With r2SCAN meta-GGA, we obtain for Pd2Sn (Pnma) a highest phonon energy ħω_max of 25 meV.
With r2SCAN meta-GGA, we obtain for BaIr$_2$B$_2$ (No. 139) a highest phonon energy ħω_max of 85 meV.
With PBEsol + spin-orbit coupling, we obtain for BaRuIrGe$_2$ (No. 119) a highest phonon energy ħω_max of 34 meV.
With r2SCAN meta-GGA, we obtain for SrPdZn (No. 62) a highest phonon energy ħω_max of 21 meV.
Calculations on Pd$_5$HgAs (No. 123) with r2SCAN meta-GGA yield a highest phonon energy ħω_max of 30 meV.
With PBEsol + spin-orbit coupling, we obtain for HfZr2C3 (P-3m1) a highest phonon energy ħω_max of 84 meV.
With r2SCAN meta-GGA, we obtain for Er$_6$Cu$_{16}$Al$_7$ (No. 225) a highest phonon energy ħω_max of 42 meV.
Calculations on SrMgIr$_2$Si (No. 129) with r2SCAN meta-GGA yield a highest phonon energy ħω_max of 55 meV.
With r2SCAN meta-GGA, we obtain for HfZr$_3$C$_4$ (No. 221) a highest phonon energy ħω_max of 85 meV.
With r2SCAN meta-GGA, we obtain for Ta$_3$B$_2$ (No. 127) a highest phonon energy ħω_max of 76 meV.
Calculations on Mg$_3$PtAu$_2$ (No. 123) with r2SCAN meta-GGA yield a highest phonon energy ħω_max of 38 meV.
With PBEsol on HSE06 bands, we obtain for electron carriers in α-BeO a highest phonon energy ħω_max of 137 meV.
Calculations on hole transport in alpha-GaN with PBEsol on HSE06 bands + spin-orbit coupling yield a highest phonon energy ħω_max of 92 meV.
Calculations on LaMg$_4$Ga$_3$ (No. 123) with r2SCAN meta-GGA yield a highest phonon energy ħω_max of 36 meV.
With r2SCAN meta-GGA, we obtain for Ti2Rh6B (Fm-3m) a highest phonon energy ħω_max of 84 meV.
Calculations on Mg4In2N (I41/amd) with r2SCAN meta-GGA yield a highest phonon energy ħω_max of 65 meV.
Calculations on ThOs$_2$Si$_2$ (No. 139) with r2SCAN meta-GGA yield a highest phonon energy ħω_max of 51 meV.
Calculations on electron carriers in Ga$_7$AlP$_8$ (No. 216) with PBEsol on HSE06 bands + spin-orbit coupling yield a highest phonon energy ħω_max of 56 meV.
With r2SCAN meta-GGA, we obtain for Rh$_2$Al$_5$ (No. 194) a highest phonon energy ħω_max of 56 meV.
With r2SCAN meta-GGA, we obtain for TaRh$_2$Zn (No. 139) a highest phonon energy ħω_max of 29 meV.
Calculations on BaRu$_2$Ge$_2$ (No. 70) with r2SCAN meta-GGA yield a highest phonon energy ħω_max of 40 meV.
Calculations on Ti$_7$SiN$_8$ (No. 225) with r2SCAN meta-GGA yield a highest phonon energy ħω_max of 81 meV.
With PBEsol + spin-orbit coupling, we obtain for delta-WC a highest phonon energy ħω_max of 94 meV.
Calculations on inverse perovskite Nd$_3$InN with r2SCAN meta-GGA yield a highest phonon energy ħω_max of 52 meV.
Calculations on Ti2NbSi2 (P4/mbm) with r2SCAN meta-GGA yield a highest phonon energy ħω_max of 58 meV.
Calculations on SrNiSi$_3$ (No. 107) with r2SCAN meta-GGA yield a highest phonon energy ħω_max of 44 meV.
Calculations on PdPt$_2$Zn$_3$ (No. 123) with r2SCAN meta-GGA yield a highest phonon energy ħω_max of 28 meV.
Calculations on Y$_2$Ni$_2$In (No. 65) with r2SCAN meta-GGA yield a highest phonon energy ħω_max of 27 meV.
Calculations on SrMg (No. 221) with r2SCAN meta-GGA yield a highest phonon energy ħω_max of 21 meV.
Calculations on Hf$_5$Si$_3$ (No. 193) with PBEsol + spin-orbit coupling yield a highest phonon energy ħω_max of 47 meV.
Calculations on Mg$_4$AuIn$_2$ (No. 139) with PBEsol + spin-orbit coupling yield a highest phonon energy ħω_max of 35 meV.
With r2SCAN meta-GGA, we obtain for PdTeI (No. 131) a highest phonon energy ħω_max of 26 meV.